Calculated properties

PET-OMAD-S (machine-learned potential) gives N₂NaTa [R3̄m] a C44 of 50.74 GPa, a Poisson's ratio νH in the Hill approximation of 0.222, a longitudinal wave speed cL in a polycrystal of 5.653 km/s, a transverse elastic wave velocity in the polycrystal of 3.381 km/s and a Debye temperature from elastic constants of 488.7 K.